DFT results

- gaseous CoH2, name: cobalt dihydride: ωB97M-V//ωB97X-D3(BJ) Co 3d contribution to the orbital occupied by the extra electron at the optimized anion geometry 66 %, Co 4s contribution to the orbital occupied by the extra electron at the optimized anion geometry 32 %, r_rms of the extra electron's orbital in the relaxed anion 1.4 Å
- gaseous CoI(CO)2, name: dicarbonyliodocobalt: ωB97M-V//ωB97X-D3(BJ) (remark: spin-contaminated) Co 3d contribution to the orbital occupied by the extra electron at the optimized anion geometry 89 %, Co 4s contribution to the orbital occupied by the extra electron at the optimized anion geometry 9 %, r_rms of the extra electron's orbital in the relaxed anion 0.9 Å
- gaseous CoF4, name: cobalt tetrafluoride: ωB97M-V//ωB97X-D3(BJ) Co 3d contribution to the orbital occupied by the extra electron at the optimized anion geometry 75 %, F 2p contribution to the orbital occupied by the extra electron at the optimized anion geometry 24 %, r_rms of the extra electron's orbital in the relaxed anion 1.1 Å